DFT results

Task: estimate the r²SCAN result for tetragonal TiNi6Pt4ZnAl8 (I4/mmm).
Answer: K_0 190 GPa

Q: What does r²SCAN+rVV10 give for NaSr2Nb4Zn12 (R3m)?
A: The K_0 is 54 GPa.

Task: estimate the r²SCAN result for Be4ZrN4 (P4/nbm).
Answer: net magnetization 0.00 μ_B/atom

Task: estimate the r²SCAN+rVV10 result for Hg3(BF4)AsS (P3m1).
Answer: G 7 GPa and modulus of elasticity in tension 20 GPa

Task: estimate the r²SCAN result for orthorhombic Ti3O4 (Cmmm).
Answer: K_0 194 GPa

Task: estimate the HSEsol result for triclinic Ba16CuAl6TaSb8S40 (P1).
Answer: net magnetization 0.00 μ_B/atom

Q: What does RPBE give for the (0001) surface plane of hexagonal Ti4Au2SiC2 (P6_3/mmc) (slab: large)?
A: The energy of oxygen adsorption with the revised Perdew–Burke–Ernzerhof (RPBE) functional is 2.55 eV.

Q: What does r²SCAN give for monoclinic Zr2O3S (P2_1)?
A: The ΔH_f is -3.17 eV atom⁻¹.

Task: estimate the a search for hops corrected in HSE06 (with a learned potential, which alone relaxed some or all structures) result for Dy2O3 (Ia-3).
Answer: energy barrier for interstitial hydrogen migration in three dimensions with the HSE06 hybrid functional 0.68 eV

Task: estimate the r²SCAN+D4 result for the (0001) surface plane of trigonal bismuth monoselenide (BiSe) (P-3m1).
Answer: surface energy σ 0.13 J m⁻²

Q: What does r²SCAN+U+rVV10, without spin-orbit coupling, averaged at 300 K, over all directions give for rhombohedral MgNi4O8 (R-3m)?
A: The average hole effective mass is 2.42 m_e.

Q: What does r²SCAN+rVV10 give for triclinic Cd10P2O4S9F4 (P1)?
A: The G is 16 GPa and the modulus of elasticity in tension is 43 GPa.

Q: What does r²SCAN give for rhombohedral Ca3SiO5 (R3m)?
A: The r2SCAN high-frequency relative permittivity is 3.04.

Q: What does r²SCAN+rVV10 give for orthorhombic KSc3O5 (Pnma)?
A: The density is 3.44 g/cm3, the energy relative to competing phases is 33 meV atom⁻¹ and the cohesive energy (E_coh) is 6.60 eV atom⁻¹.

Task: estimate the r²SCAN result for the (11-22) surface plane of hexagonal YRh2 (P6_3/mmc).
Answer: electron work function 3.71 eV

Task: estimate the the study of adsorption in HSE06+D4 (starting from r²SCAN's structures) result for the (101) surface plane of monoclinic LiSr2MgZnGaN4 (P2_1) (slab: large) (remark: at this coverage).
Answer: energy change on hydrogen adsorption using the HSE06 hybrid functional with Grimme's D4 dispersion -0.73 eV

Task: estimate the r²SCAN result for a neutral vacant N site in monoclinic Hf11Nb5N16 (Cm) (N-rich).
Answer: formation energy E_f 2.58 eV

Task: estimate the r²SCAN result for Sr7Si21N32 (Pm).
Answer: density 3.78 g/cm3, energy relative to competing phases 33 meV atom⁻¹ and cohesive energy (E_coh) 5.73 eV atom⁻¹

Task: estimate the HSE result for tetragonal Ag2MgGeO4 (I-4).
Answer: computed E_g 1.98 eV

Task: estimate the r²SCAN result for orthorhombic MgHfZr4N6 (Cmmm).
Answer: volume per atom 11.7 Å³/atom

Task: estimate the r²SCAN result for triclinic La5Sc3Ti3O18 (P-1).
Answer: volume per atom 13.0 Å³/atom

Task: estimate the HSE result for orthorhombic K2(NO2)(NO3) (Pmn2_1).
Answer: computed smallest direct band-gap energy E_g,dir 4.41 eV

Q: What does r²SCAN give for TiSi8N12 (P21/m)?
A: The G is 101 GPa and the modulus of elasticity in tension is 264 GPa.

Task: estimate the r²SCAN+D4 result for HfMo6S14I4Br2Cl6 (C2/m).
Answer: ΔH_f -0.87 eV atom⁻¹

Task: estimate the r²SCAN+rVV10 result for KGaO2 (I-42d).
Answer: G 31 GPa and modulus of elasticity in tension 81 GPa

Task: estimate the r²SCAN result for orthorhombic Fe6Co5Si (Imm2).
Answer: density 8.09 g/cm3, energy relative to competing phases 17 meV atom⁻¹, cohesive energy (E_coh) 4.94 eV atom⁻¹ and electronic DOS g(E_F) 0.20 per eV per atom

Task: estimate the r²SCAN+rVV10 result for TlBr (Cmcm).
Answer: K_0 22 GPa
Measurements on TlBr (Pm-3m) find a bulk modulus of 22.3 GPa (single crystal, 298 K, from single-crystal elastic constants).

Task: estimate the r²SCAN+rVV10 result for chalcopyrite In0.5Al0.5As.
Answer: computed E_g 1.34 eV

Task: estimate the r²SCAN+rVV10 result for tetragonal CdIn2SnN4 (I-4).
Answer: ΔH_f -0.03 eV atom⁻¹

Q: What does HSEsol give for tetragonal Cu16Zn8Si7PoTe32 (P-42m)?
A: The energy relative to competing phases is 13 meV atom⁻¹.

Task: estimate the r²SCAN+rVV10 result for orthorhombic Ga3Se2S (Cmcm).
Answer: K_0 33 GPa

Q: What does r²SCAN give for the (011) surface plane of monoclinic Hg8Cd7PdO16 (P2_1/c) (remark: perhaps lowered by a distortion)?
A: The surface energy σ is 0.84 J m⁻².